Crystal; Space group; Functional; Result
NaTcO4 (sodium technetium oxide); Cmcm, orthorhombic; r²SCAN; "ρ 3.17 g/cc; decomposition energy ΔEd (compound minus competing phases) 9 meV atom⁻¹; cohesive energy (E_coh) 4.88 eV/atom"
Sc4Hf3S12; C2/m; r2SCAN+D4; "ρ 4.38 g/cc; decomposition energy ΔEd (compound minus competing phases) 29 meV atom⁻¹"
SrAl2Si4S12; P4/mcc, tetragonal; r2SCAN+rVV10; "ρ 2.23 g/cc; decomposition energy ΔEd (compound minus competing phases) 30 meV atom⁻¹; cohesive energy (E_coh) 4.53 eV/atom"
BiSc3(BO3)4; R3; r²SCAN; "ρ 4.37 g/cc; decomposition energy ΔEd (compound minus competing phases) 0 meV atom⁻¹; cohesive energy (E_coh) 6.61 eV/atom"